Formula	Space group	Case	Theory	Remark	Result
BaPdAlGa	R3m, #160	on the lattice of BaPdZnGa	SCAN+rVV10	-	DOS within ~0.2 eV of EF 0.686 states/eV per atom; average Fermi velocity 3.829 10⁵ m/s
TiRu2RhAl2	Cmmm, #65	-	PBEsol	-	DOS within ~0.2 eV of EF 0.415 states/eV per atom; arithmetic mean of the Voigt and Reuss shear moduli 112.7 GPa; Hill-averaged Young's modulus 289.2 GPa; Poisson's ratio (Voigt–Reuss–Hill average) 0.283; polycrystalline longitudinal sound velocity 6.683 km s⁻¹; aggregate shear-wave velocity VS 3.675 km s⁻¹
In7Zn2	P-31m, #162	on the lattice of In7Pb2	PBEsol	doubtful	DOS within ~0.2 eV of EF 0.561 states/eV per atom
Zr2VAlN2	Imm2, #44	-	r2SCAN+SOC	doubtful: the average over energy may be far from the value at the Fermi level itself, and can even change the other way	DOS within ~0.2 eV of EF 0.633 states/eV per atom
LaYAgAl	P4mm, #99	on the lattice of LaYAgZn	TPSS	-	DOS within ~0.2 eV of EF 0.794 states/eV per atom; average Fermi velocity 2.743 10⁵ m/s
dicobalt carbide	Pnnm, #58	+1.2% uniaxial strain along [100]	r2SCAN	-	DOS within ~0.2 eV of EF 0.922 states/eV per atom; strain-induced change in total energy 0.892 meV atom⁻¹; longitudinal stress in uniaxial tension (+) or compression (−) 2.677 GPa
Rh2CuSi2	P4/mbm	-	r2SCAN+rVV10	-	DOS within ~0.2 eV of EF 0.200 states/eV per atom
V6CO2	P-31m, #162	-	PBEsol+U	-	DOS within ~0.2 eV of EF 0.760 states/eV per atom